Calculated properties

compound  space group  method  remark  ΔH_mix relative to CdSnHg2Te4 (P4/mmm) and CdSnHg2S4 (P4/mmm) [meV atom⁻¹]
tetragonal CdSnHg2Te2S2  P4/mmm  r2SCAN meta-GGA  doubtful: it includes the strain energy of another functional's geometry  29.37